Calculated properties

LDA gives HfCaO2F2 [R3m] (uniaxially strained by -1.6% along [11-20]) an energy difference ΔE with respect to the unstrained lattice of 1.842 meV atom⁻¹ and a σ_uniaxial (tensile > 0) of -3.024 GPa.
MACE-MPA-0 (machine-learned potential) gives rhombohedral silver bismuth diselenide [R-3m] (uniaxially strained by +2.4% along [11-20]) an energy difference ΔE with respect to the unstrained lattice of 2.214 meV atom⁻¹ and a σ_uniaxial (tensile > 0) of 1.178 GPa.
PET-MAD-S 1.6 (machine-learned potential) gives aluminium antimonide [F-43m] (+1% (001) biaxial strain) an energy difference ΔE with respect to the unstrained lattice of 1.357 meV atom⁻¹ and an average of the two in-plane principal stresses (tension taken as positive) of 0.716 GPa.
PET-OMat-S (machine-learned potential) gives La5Si5I3 [C2/m] (-2% (001) biaxial strain) an energy difference ΔE with respect to the unstrained lattice of 5.486 meV atom⁻¹ and an average of the two in-plane principal stresses (tension taken as positive) of -1.526 GPa.
r2SCAN gives Al8P2As3Sb3 [P3m1] (+2.4% uniaxial strain along [0001]) an energy difference ΔE with respect to the unstrained lattice of 5.930 meV atom⁻¹ and a σ_uniaxial (tensile > 0) of 3.209 GPa.
PET-OMat-S (machine-learned potential) gives TiFe3Co2 [Cmmm] (-3% biaxial strain in the (010) plane) an energy difference ΔE with respect to the unstrained lattice of 21.18 meV atom⁻¹ and an average of the two in-plane principal stresses (tension taken as positive) of -10.01 GPa.
PET-OMAD-S (machine-learned potential) predicts that Li5PS4Cl2 [Amm2] (+1% (001) biaxial strain, out-of-plane dimension fixed) has an energy difference ΔE with respect to the unstrained lattice of 0.870 meV atom⁻¹ and an average of the two in-plane principal stresses (tension taken as positive) of 0.763 GPa.
PET-OMat-S (machine-learned potential) gives NiPt2Co6Fe5 [P4mm] (uniaxially strained by +3% along [110]) an energy difference ΔE with respect to the unstrained lattice of 5.744 meV atom⁻¹ and a σ_uniaxial (tensile > 0) of 5.202 GPa.
PBE predicts that CoMnP [Pnma] (-1.5% (001) biaxial strain) (remark: doubtful) has an energy difference ΔE with respect to the unstrained lattice of 5.909 meV atom⁻¹.
PBEsol predicts that δ-MoN [P63mc] (-3% uniaxial strain along [0001]) has an energy difference ΔE with respect to the unstrained lattice of 17.89 meV atom⁻¹ and a σ_uniaxial (tensile > 0) of -18.34 GPa.
rigid-ion Morse (force field) predicts that Zr2SrBaO6 [Amm2] (sheared by +3% between the [010] and [001] axes) (remark: doubtful) has an energy difference ΔE with respect to the unstrained lattice of 6.335 meV atom⁻¹ and a shear component of the stress tensor of 4.651 GPa.
r2SCAN+rVV10 predicts that Mo2W2Se7Te [Cm] (+1.5% (100) biaxial strain) has an energy difference ΔE with respect to the unstrained lattice of 6.321 meV atom⁻¹ and an average of the two in-plane principal stresses (tension taken as positive) of 3.112 GPa.
LDA gives In2GaSb2Bi [Imm2] (-4.5% uniaxial strain along [001], other dimensions held) (remark: doubtful) an energy difference ΔE with respect to the unstrained lattice of 13.93 meV atom⁻¹.
PET-OMat-S (machine-learned potential) gives Fe2Mn [Fmmm] (-4.5% (001) biaxial strain, out-of-plane dimension fixed) an energy difference ΔE with respect to the unstrained lattice of 60.28 meV atom⁻¹ and an average of the two in-plane principal stresses (tension taken as positive) of -19.89 GPa.
PET-MAD-S 1.6 (machine-learned potential) predicts that Sn2KAsBr2 [P-6m2] (sheared by +3.6% between the [0001] and [11-20] axes) has an energy difference ΔE with respect to the unstrained lattice of 2.556 meV atom⁻¹ and a shear component of the stress tensor of 0.724 GPa.
GFN1-xTB (tight binding) predicts that SnCSi6 [P-42m] (-1.5% (001) biaxial strain) has an energy difference ΔE with respect to the unstrained lattice of 3.691 meV atom⁻¹ and an average of the two in-plane principal stresses (tension taken as positive) of -2.007 GPa.